First-principles data

scalar-relativistic r²SCAN predicts that the Ag + Sn system (two neutral atoms in free space) (most stable electronic state found, E = 0 for the dissociated atoms) (remark: not checked against measurements) has an interaction energy (1.4 Å apart) of 45.75 eV, an interaction energy (1.5 Å apart) of 28.98 eV, an interaction energy (1.6 Å apart) of 18.17 eV, an interaction energy (1.8 Å apart) of 6.323 eV, an interaction energy (2 Å apart) of 1.233 eV and an interaction energy (2.2 Å apart) of -0.879 eV.
r²SCAN with HSE06 band edges predicts that Na at an interstitial site (Na_i) in Cu2O in Pn-3m (chemical potentials referenced to the elemental phases) (remark: a lower state may be missing; not checked against measurements) has a formation energy with Fermi level in mid gap of 0.28 eV and a most stable charge with Fermi level in mid gap of 1 e.
RPBE-D3//r²SCAN+rVV10 predicts that BF3 adsorbed on bare Si(100), with buckled dimers (p(2×2)) (coverage 0.85 per nm², reacted: split into BF2 (on Si) and F (on Si), 1 B-F bond opened) (remark: the same calculation in r2SCAN+rVV10 missed its lab check; other products may be lower) has a reactive adsorption energy from the gas (negative if exothermic) of -1.34 eV.
DFT (PBEsol) predicts that a random distribution of interstitial oxygen in Ni2Al3 in P-3m1 (6.0 defects per 100 lattice sites, starting position selected by DFT screening) (remark: the interstitials may not be on their most stable site; many interstitials left their starting site; not fully relaxed) has a shortest distance from O to the nearest O of 2.48 Å, a shortest distance from O to the nearest Ni of 1.90 Å, a shortest distance from O to the nearest Al of 1.74 Å, a shortest distance from Ni to the nearest Ni of 2.35 Å, a shortest distance from Ni to the nearest Al of 2.25 Å and a shortest distance from Al to the nearest Al of 2.59 Å.
transition-state theory on ωB97M-V//PBE0-D3(BJ) gives the gas-phase reaction ZrCl3(NHEt) → ZrHCl3 + HN=CHMe (remark: not checked against measurements; the saddle lies below the separated products) a log10 of the high-pressure rate constant in s⁻¹ (200 °C) of -5.8, a log10 of the high-pressure rate constant in s⁻¹ (300 °C) of -2.0 and a log10 of the high-pressure rate constant in s⁻¹ (400 °C) of 0.3.
PBEsol (partly with r²SCAN force constants) + T-matrix and Boltzmann transport gives a substitutional Si impurity at the Hf site (Si_Hf) in monoclinic HfO2 (charge state -2, free-carrier scattering neglected, defect concentration 1 × 10²⁰ cm⁻³, directionally averaged) (remark: the same calculation in r2SCAN missed its lab check on dopants that give free carriers; the defect's scattering is probably a little low; the host's anharmonic force constants fit less well than usual) a reduction of the lattice thermal conductivity at 300 K of 18 % and an added thermal resistivity at 300 K of 16 m K/kW.
rev-vdW-DF2 gives the reaction Rh(acac)(cod)* → Rh(cod)* + acac* on Rh(111) precovered with 0.6 acac per nm² (1.57 nm² cell, acac: acetylacetonate, cod: 1,5-cyclooctadiene) (remark: this method missed its lab check on clean surfaces' barriers; DFT didn't follow the whole path; the clean surface's value is doubtful) an energy of the transition state less that on the clean surface, both relative to the gas of 0.02 eV.
r²SCAN molecular dynamics gives the recoil ejection of Ga(OH) from the surface of rearranged form of amorphous InGaZnO4 with OH (single 16.61 eV recoil event, entire Ga(OH) fragment knocked perpendicularly away from the surface, initially held by 3 Ga–O bonds with its Ga atom 2.48 Å lower than the highest atom, lateral cell area 1.16 nm², 0 K) (remark: may be off, as the trajectory didn't conserve energy well; a learned potential made the glass) a largest displacement in the slab (as the GaO(OH) comes clear) of 2.11 Å.
one-shot HSE06 on r²SCAN+rVV10 orbitals and geometries gives a free-standing (010) film of 8 cation layers cut from antipolar orthorhombic (Pbca) ZrO2 (indexed on a 10.1 × 5.3 × 5.1 Å cell, bare) (remark: not checked against measurements) a surface energy (mean of both faces) of 1.5 J/m2, an energy relative to the bulk monoclinic (P21/c) phase of 363.2 meV per cation and an energy of the crystal that it was cut from relative to the bulk monoclinic (P21/c) phase of 54.5 meV per cation.
r²SCAN+rVV10 predicts that m-phase Hf0.5Zr0.5O2 (P21/c), uncompensated V_O site fraction 3.12% (in-plane lattice fixed to the polar phase's (001) plane at 0% biaxial strain, most stable orientation of this phase, one Hf16Zr16O62 special quasirandom structure) (remark: not checked against measurements) has a mean static permittivity (at fixed strain) of 18.8, a static permittivity normal to the film (at fixed strain, with its long axis along the film's normal and its twofold axis in the film's plane) of 15.7, a mean optical permittivity of 5.18, a lowest principal static permittivity (at fixed strain) of 15.5, a middle principal static permittivity (at fixed strain) of 19.8 and a highest principal static permittivity (at fixed strain) of 21.2.
HSE06 on r²SCAN geometries gives an O atom (bonded to 4 In; 3.69 Å from the defect) at interstitial H (charge -1; as H on metal; nearest metals In at 1.9 Å, In at 1.9 Å, In at 2.7 Å, In at 2.7 Å and In at 3.4 Å) in amorphous In2O3 (remark: such values missed their lab check; a learned potential made the glass; usually not the lowest form at this charge; includes a lasting rearrangement of the glass) a quadrupole coupling C_Q of ¹⁷O of 3.14 MHz.
r2SCAN meta-GGA predicts that O at an interstitial site (O_i) in beta-Si3N4 (q = 0) (remark: such values missed their lab check; the frozen core may make Si's shifts 10 to 20% too large) has an initial-state Si 2p binding-energy shift from the perfect crystal (one atom 1.8 Å from the defect's centre) of 0.41 eV, an initial-state Si 2p binding-energy shift from the perfect crystal (mean over 2 atoms 2.5 Å from the defect's centre) of 0.27 eV, an initial-state Si 2p binding-energy shift from the perfect crystal (one atom 2.9 Å from the defect's centre) of 0.10 eV and an initial-state Si 2p binding-energy shift from the perfect crystal (mean over 2 atoms 3.2 Å from the defect's centre) of -0.08 eV.
RPBE predicts that MeNH2 adsorbed on bare NiAl(110) (coverage 1.08 per nm², intact) has a shortest bond from adsorbate N to surface Al of 2.15 Å.
optB88-vdW//r²SCAN+rVV10 predicts that the reaction Ru(PhEt)(Et-chd) → Ru(PhEt)* + Et-chd* (Ru(PhEt)(Et-chd) = (1-ethyl-1,4-cyclohexadiene)(ethylbenzene)ruthenium) at a full inhibitor layer of ethanol (bound by EtOH → C2H5O* + ½ H2; 5.7 per nm²) on clean Ru(0001) (surface cell area 1.57 nm²) (remark: not checked against measurements; from a constrained structure, not a true saddle; the inhibitors move aside, over an unknown barrier) has a transition-state energy (relative to the separated reactants) of 4.34 eV, an activation barrier (from the adsorbed state) of 5.31 eV and a shift of the transition-state energy by the inhibitor (inhibited less uninhibited surface, each at its best site) of 6.16 eV.
r²SCAN + T-matrix and Boltzmann transport gives P at an interstitial site (P_i) in zincblende GeSi in F-43m (ordered cell, defect charge +1, defect density 1e20 cm⁻³, scattering by free carriers not included) (remark: this method missed its lab check on dopants that give free carriers; the real, disordered material conducts heat much less well; rough, as an atom is too loosely held to be harmonic) a lattice thermal conductivity at 300 K (free paths limited by boundaries to 20 nm) of 7.41 W/(m K), a lattice thermal conductivity at 300 K (free paths limited by boundaries to 100 nm) of 14.8 W/(m K) and a lattice thermal conductivity at 300 K (free paths limited by boundaries to 1000 nm) of 27.5 W/(m K).
r²SCAN+rVV10 predicts that a Cl atom (bonded to Ir of the surface) of reacted PCl3 (split into Cl2P (on Ir and O) and Cl (on Ir)) on p(2×2)-O/Ir(111) (0.25 ML, fcc hollow) (at a coverage of 0.98/nm²) (remark: other products may be lower) has a bond length Cl-Ir (to the surface) of 2.30 Å and a height above the adsorbate-free surface's top heavy atom of 1.1 Å.
rev-vdW-DF2//r²SCAN+rVV10 predicts that the reaction HfCp2Cl2 → C10H9Cl2Hf* + H* (by C-H scission; HfCp2Cl2 = dichlorobis(cyclopentadienyl)hafnium) at a full inhibitor layer of acetic acid (bound by AcOH → C2H3O2* + ½ H2; 7.4 per nm²) on clean W(110) (surface cell area 1.48 nm²) (remark: not checked against measurements; from a constrained structure, not a true saddle; the inhibitors move aside, over an unknown barrier) has a transition-state energy (relative to the separated reactants) of 5.99 eV, an activation barrier (from the adsorbed state) of 6.45 eV and a shift of the transition-state energy by the inhibitor (inhibited less uninhibited surface, each at its best site) of 7.87 eV.
r²SCAN+rVV10 predicts that triethylaluminium adsorbed on clean Cu(111) (surface cell area 0.88 nm²) (remark: crowded by its periodic images) has a shortest distance from the molecule's Al to the surface's Cu of 2.53 Å, a shortest distance from the molecule's C to the surface's Cu of 2.18 Å and an elongation of the molecule's most stretched Al-C bond on adsorption of 11 %.
DD-r²SCAN predicts that a N-on-Ga antisite defect (N_Ga) in wurtzite GaN (M_tot = 0 μ_B at q = +2, M_tot = 1 μ_B at q = +1, metastable state at q = +1) (remark: a lower electronic state was found; such barriers missed their lab check, and real ones can be far lower) has a classical capture barrier from the configuration-coordinate curves (electron capture at charge +2) of 1.04 eV, a Marcus capture barrier (electron capture at charge +2) of 0.73 eV, a classical capture barrier from the configuration-coordinate curves (hole capture at charge +1) of 0.08 eV and a Marcus capture barrier (hole capture at charge +1) of 0.02 eV.
DFT-LDA gives Al-doped rutile TiO2 with 2 Al replacing Ti and 1 O vacancy per 8 formula units ((001) film with in-plane lattice fixed to RuO2, most favorable arrangement found, space group Cm, No. 8, a ≤ b in the ideal rutile frame) (remark: the same calculation in PBEsol on the r2SCAN+rVV10 structure missed its lab check) an optical permittivity along a of 5.75, an optical permittivity along b of 5.75 and an optical permittivity along c of 6.57.
r2SCAN meta-GGA predicts that a Ga atom (bonded to 4 O at 1.85 to 1.90 Å) in amorphous In-Ga-Zn oxide (In:Ga:Zn = 3:1:2) (defect-free, quenched sample 6) (remark: such values missed their lab check; a learned potential made the glass) has a quadrupole coupling C_Q of ⁷¹Ga of 14.3 MHz and a field-gradient asymmetry η of 0.65.
LAK ΔSCF on r²SCAN geometries predicts that an O atom (of a hydroxyl; neighbours Zn at 1.99 Å (which has 4 O), Zn at 2.01 Å (4 O), Zn at 2.02 Å (4 O); H at 0.995 Å; 1.0 Å from the defect) at interstitial H (charge +1; as a hydroxyl; nearest metals Zn at 2.5 Å, Zn at 2.5 Å, Zn at 2.5 Å, Zn at 2.6 Å and Zn at 2.7 Å) in amorphous In-Zn oxide (In:Zn = 1:3) (remark: a learned potential made the glass; without the cell's charged background, about 0.2 eV higher per unit of positive charge) has a core-level O 1s binding-energy shift (relative to its element's mean in the defect-free film) of 1.81 eV.
HSE06 ΔSCF gives an In atom (bonded to 6 O at 2.06 to 2.42 Å; 0.1 Å into the amorphous InGaZnO4 from the interface) in a stack of model 2 of the amorphous SiO2/amorphous InGaZnO4 heterostructure (remark: atoms' shifts narrowly missed their lab check; one small model of the interface) a core-level In 3d binding-energy shift (relative to the mean line inside the amorphous InGaZnO4) of -0.16 eV.
r2SCAN meta-GGA predicts that Ta at the Rh/SiO2 coincidence phase boundary, (111) plane of Rh against the O-terminated (0001) plane of α-quartz SiO2 (solute coverage 1 atom per 0.81 nm², 13:4 coincidence cell, 13.9° rotation, SiO2 strained -1.5% and -1.5%) (remark: not checked against measurements; an idealized interface, with no sites tried inside the SiO2) has a segregation energy from a substitutional site in bulk Rh (negative if bound) (most stable site) of -1.88 eV.